DFT-r2SCAN gives K2O [C2/m, monoclinic] a theoretical density of 2.11 g cm⁻³, an E_hull (compound itself excluded from the hull) of 209 meV per atom and a cohesive energy per atom of 2.47 eV/atom. In the lab, K2O (Fm-3m) shows a density of 2.3 g/cm³ (298 K) and a cohesive energy of 185 kcal/mol (298 K).

DFT-HSE06 gives CuSi2N3 [Imm2] a computed E_gap of 3.10 eV.